Simulation summary

MACE-MPA-0 (machine-learned potential) run on orthorhombic Ti₃VCN (Imm2) finished: lowest zone-center optical phonon frequency (negative if imaginary) = 133.1 1/cm
vdW-DF2 run on rhombohedral Ba₂LaTaO₆ (R3̄) finished: lowest zone-center optical phonon frequency (negative if imaginary) = 35.04 1/cm
PBEsol run on Mg2HgZn2Se5 (I-4m2), at 1.5 GPa finished: lowest zone-center optical phonon frequency (negative if imaginary) = 25.64 1/cm
r²SCAN run on CaIn4Bi2 (C2/m) finished: lowest zone-center optical phonon frequency (negative if imaginary) = 23.04 1/cm
SevenNet-l3i5 (machine-learned potential) run on monoclinic NbMoSi₄ (C2/m), at 3 gigapascals finished: lowest zone-center optical phonon frequency (negative if imaginary) = 164.1 1/cm
PET-OMat-S+D3(BJ) (machine-learned potential) run on monoclinic InSiTe₂S (C2), at 2 gigapascals finished: lowest zone-center optical phonon frequency (negative if imaginary) = 27.83 1/cm
PBEsol run on tetragonal La₃FeSb (P4mm) (remark: doubtful) finished: lowest zone-center optical phonon frequency (negative if imaginary) = 40.92 1/cm
r²SCAN run on SnSi6C (P3m1), at 5 GPa finished: lowest zone-center optical phonon frequency (negative if imaginary) = 49.55 1/cm